DFT results

Task: estimate the PET-MAD-S 1.6 (machine-learned potential) result for Sr3MoSe6 (P21/c) (remark: without LO-TO splitting).
Answer: top zone-centre optical mode 226 cm^-1